Q: What does r2SCAN+rVV10 give for the thallium yttrium plutonium sulfide Tl3YPu2S6 in #12?
A: The E_form is -1.59 eV atom⁻¹.

Task: estimate the r2SCAN+rVV10 result for As2La6S3Te in #12.
Answer: bulk resistivity times mean free path along the axis where the product is largest 29.9 ×10⁻¹⁶ Ω m²

Q: What does r2SCAN meta-GGA give for Ca8Al3 in P-1?
A: The E_form is -0.18 eV atom⁻¹.

Q: What does r2SCAN+rVV10 shifted to the HSE06 gap give for the rubidium neodymium mercury telluride RbNdHgTe3 in #63?
A: The refractive index n (λ → ∞) is 2.73, the ion-clamped dielectric constant is 7.46, the optical constant n at 589 nm is 3.24, the long-wavelength Δn is 0.197, the birefringence (λ = 589 nm) is 0.392 and the direct absorption onset at α = 1 μm⁻¹ is 1.84 eV.